[r²SCAN+D3(BJ)] ZrSnS4 (space group P3m1), In substituting for Sn, 1 in 4 (remark: doubtful: the moment doesn't fit the electron count, so bands are partly filled on this k-mesh): net spin moment of the cell = 0.637 μB, largest spin moment on one atom = 0.072 μB
[r²SCAN] Mg2Cd2STe3 (space group Pmm2), In_Cd (next to 4 Te), 1 in every 8 substituted (remark: doubtful): net spin moment of the cell = 0.493 μB, largest spin moment on one atom = 0.124 μB
[r²SCAN] D019 MoCo3: theoretical band gap = 0.00 eV
[DFT-LDA] reidite (zirconium(IV) silicate), (001) slab, 10.6-Å-thick slab (remark: doubtful: it includes the strain energy of another functional's geometry): surface energy = 1.40 J/m2
[GGA-PBEsol] tantalum(III) nitride (space group P-6m2), Hf_Ta, -2.4% equibiaxial strain parallel to (0001), Hf doping level 5.56%: density of states within about 0.4 eV of the Fermi level = 0.133 states/eV per atom
[PET-OMat-S (machine-learned potential)] Be2Co4GaGe (space group R-3m): shear modulus (Hill average) = 98.88 GPa, Young's modulus (Hill average) = 254.6 GPa, elastic constant C11 = 344.3 GPa, elastic constant C12 = 135.2 GPa, elastic constant C13 = 118.5 GPa, elastic constant C33 = 360.9 GPa
[GGA-PBE] Ga2Al2Se3S3 (space group P1), Cl substituting for S (next to 2 Al and 1 Ga), 11.1% Cl: lattice constant a = 6.915 Å, lattice constant b = 6.850 Å, lattice constant c = 7.277 Å, mean distance from the doped site to its 3 nearest neighbours = 2.725 Å, change in volume per atom = 3.415 %
[revTPSS] zinc-blende GaAs (space group F-43m), (110) surface, 10.0 Å film (remark: doubtful: it includes the strain energy of another functional's geometry): surface energy = 0.61 J/m2; vs observed: surface energy 0.73 J/m² (single crystal, (110) face, indentation bend fracture)